| Compound | Symmetry | Case | Method | Remark | Isotropic hyperfine parameter a for ²⁷Al [MHz] | Axial part b of the aluminum-27 hyperfine interaction (A∥ = A_iso + 2b) [MHz] |
|---|---|---|---|---|---|---|
| wurtzite AlN | P63mc | Si on Al's site, charge 0, spin 1/2, about Cs symmetry, nucleus: Al with 4 N at 1.88 to 1.90 Å, 3.15 Å from the atom with the most spin | HSE06 | this charge is never the stable one; the isotropic part lacks core polarization | 69.7 | 2.53 |
| α-Al2O3 | R-3c, no. 167 | aluminum vacancy, charge -2, spin 1/2, about C1 symmetry, nucleus: Al with 6 O at 1.84 to 1.99 Å, 1.99 Å from the atom with the most spin | HSE06 | the isotropic part lacks core polarization | -12.0 | 0.97 |